Computed values

r2SCAN meta-GGA run on Te diffusion in the Σ9 symmetric tilt grain boundary of fcc Ag with (221) boundary plane and [1-10] tilt axis (remark: this method missed its lab check) finished: migration energy of the substitutional tellurium–silver vacancy complex along [1-10] = 0.44 eV, migration energy of the substitutional tellurium–silver vacancy complex along [11-4] = 0.52 eV